With optB88-vdW//rev-vdW-DF2, we obtain for the reaction Rh(acac)(cod)* → Rh(CH3C(O)CHC(CH2)O)(cod)* + H* on Rh(111) precovered with 11.4 Al per nm² (1.57 nm² cell, acac: acetylacetonate, cod: 1,5-cyclooctadiene) (remark: the same calculation in rev-vdW-DF2 missed its lab check on clean surfaces' barriers; the layer has a lower arrangement that the search missed; the surface itself rearranges; the search may have missed a lower arrangement of the layer; it binds differently on the clean surface) a difference in gas-referenced transition-state energy between the covered and clean surfaces (covered − clean) of -0.58 eV.
Calculations on the reaction IrCp(CO)2* + H* → Ir(CO)2* + CpH* on Ir(211) precovered with 5.5 H per nm² (A = 1.82 nm²) with rev-vdW-DF2 (remark: this method missed its lab check on clean surfaces' barriers; the clean surface's value is doubtful; the barrier may be too low, as DFT didn't follow the whole path; only an estimate, as no saddle converged; the clean surface's cell may differ in width) yield a difference in gas-referenced transition-state energy between the covered and clean surfaces (covered − clean) of 1.67 eV.
Calculations on (CH3)3CNH2* → (CH3)3CNH* + H* on EtCp-precovered Mo(110) (2.3 EtCp/nm²) (A = 1.75 nm²) with r²SCAN+rVV10//rev-vdW-DF2 (remark: the same calculation in rev-vdW-DF2 missed its lab check on clean surfaces' barriers; the clean surface's cell may differ in width) yield a difference in gas-referenced transition-state energy between the covered and clean surfaces (covered − clean) of 0.73 eV.
With optB88-vdW//rev-vdW-DF2, we obtain for loss of H from SiH3Cl* giving SiH2Cl* + H* on Si-terminated MnP-type RhSi(011), axes b < a < c, pre-dosed with 12.6 Si per nm² (A = 1.58 nm²) (remark: the same calculation in rev-vdW-DF2 missed its lab check on clean surfaces' barriers; the search may have missed a lower arrangement of the layer; it binds differently on the clean surface) a difference in gas-referenced transition-state energy between the covered and clean surfaces (covered − clean) of 0.45 eV.
Calculations on the reaction WOF4* → WF4* + O* on Si-terminated tetragonal WSi2(112) precovered with 14.5 Si per nm² (1.24 nm² cell) with optB88-vdW//rev-vdW-DF2 (remark: the same calculation in rev-vdW-DF2 missed its lab check on clean surfaces' barriers; the search may have missed a lower arrangement of the layer; only an estimate, as no saddle converged; the clean surface's value is doubtful) yield a difference in gas-referenced transition-state energy between the covered and clean surfaces (covered − clean) of -1.05 eV.
With r²SCAN+rVV10//rev-vdW-DF2, we obtain for the bond scission H2O(a) → OH(a) + H(a) on Ru(10-15) with an ethylbenzene adlayer of 1.8 molecules/nm² (1.69 nm² cell, PhEt: ethylbenzene) (remark: the same calculation in rev-vdW-DF2 missed its lab check on clean surfaces' barriers; the clean surface's cell may differ in width) a difference in gas-referenced transition-state energy between the covered and clean surfaces (covered − clean) of 0.43 eV.
Calculations on Si2H6* + I* → SiH3SiH2* + HI* at the Si-terminated (110) facet of Mo3Si with 5.9 I per nm² already preadsorbed (A = 1.35 nm²) with r²SCAN+rVV10//rev-vdW-DF2 (remark: the same calculation in rev-vdW-DF2 missed its lab check on clean surfaces' barriers; the barrier may be too high, as the path starts above the reactants' lowest state; the layer rearranges into a higher form than its reference, and a lower one may exist; it binds differently on the clean surface) yield a difference in gas-referenced transition-state energy between the covered and clean surfaces (covered − clean) of 2.76 eV.